Simulation summary

## orthorhombic Ni<sub>3</sub>Co (space group Cmmm)
DFT (r2SCAN) results
density of states within about 0.4 eV of the Fermi energy: 1.014 states/eV per atom
spin polarization near the Fermi level: -73.34 %
maximum site-projected spin moment: 1.928 Bohr magnetons
lab value: Ni3Co (Fm-3m): ordered moment = 1.9 μB (for Co, neutron diffraction)

## SrCaZn4P4 (space group C2/m), (010) surface, 8.0 Å film
DFT (r2SCAN) results
surface energy σ: 0.8 J/m²

## hexagonal PdBi (space group P6<sub>3</sub>/mmc), neutral missing bismuth atom, supercell of 32 atoms, under palladium-rich conditions
DFT (PBEsol) results
defect formation energy: 1.7 eV

## monoclinic GaSc<sub>5</sub>N<sub>6</sub> (space group C2/m)
DFT (PBEsol) results
a: 16.19 Å
b-axis lattice constant: 3.132 Å
length of lattice vector c: 5.446 Å

## trigonal ScAuSSe (space group P3m1)
rSCAN results
remark: doubtful: it includes the strain energy of another functional's geometry
formation energy from the elements: -1.1 eV atom⁻¹

## (11-20) rhombohedral PbSrF<sub>4</sub> surface (space group R-3m), thickness t = 4.1 Å
HSE06@PBE results
IP: 7.6 eV

## (11-20) trigonal ordered In<sub>0.5</sub>Ga<sub>0.5</sub>P surface (space group P3m1), thickness t = 8.0 Å
LAK results
IP: 5.8 eV

## Heusler LiPd2Ge (space group Fm-3m), neutral Ge vacancy, 32-atom cell
DFT (r2SCAN) results
mean outward relaxation of the nearest neighbours around the defect: 0.031 Å
maximum displacement of a host atom from its unrelaxed position: 0.048 Å

## (0001) trigonal W<sub>2</sub>Ti surface (space group P-3m1), thickness t = 16.5 Å
DFT (PBE) results
computed bandgap energy: 0.0 eV

## Al2InGa9Se12 (space group P31m)
PBE+D3(BJ) results
harmonic mean of the directional hole effective masses: 0.261 m₀
ΔH<sub>mix</sub> relative to InGa<sub>3</sub>Se<sub>4</sub> (P3m1) and AlGa<sub>3</sub>Se<sub>4</sub> (P3m1): -5.275 meV/atom

## CoPd2Ni (space group Pmmm), (110) surface, 8.5 Å film
DFT (r2SCAN) results
density of states within about 0.2 eV of the Fermi energy: 0.944 states/eV per atom
spin polarization near the Fermi level: -73.84 %
maximum site-projected spin moment: 2.193 Bohr magnetons

## cubic Mg<sub>3</sub>Sb<sub>2</sub>P<sub>4</sub> (space group P-43m)
DFT (r2SCAN) results
computed bandgap energy: 0.0 eV

## trigonal NiCo<sub>2</sub>V<sub>3</sub>Si<sub>3</sub> (space group P3m1), palladium dopant on a nickel site, substituted fraction x = 1/4
DFT (r2SCAN) results
remark: doubtful: it includes the strain energy of another functional's geometry
ΔE<sub>sub</sub>: 0.7 eV

## orthorhombic Cu<sub>3</sub>Ba<sub>2</sub>YO<sub>7</sub> (space group Pmmm), indium dopant on a copper site (5-fold site), 16.7% In substitution
DFT (PBE) results
density of states within about 0.4 eV of the Fermi energy: 0.225 states/eV per atom

## trigonal MoSiC<sub>2</sub> (space group P3m1), antimony dopant on a silicon site (site 2 of 2), substituted fraction x = 1/8
DFT (PBEsol) results
density of states within about 0.4 eV of the Fermi energy: 0.371 states/eV per atom

## MoTe<sub>2</sub>, antimony dopant on a tellurium site in a sheet, 12.5% Sb substitution
hybrid DFT (HSE06) results
remark: doubtful
work function Φ: 4.9 eV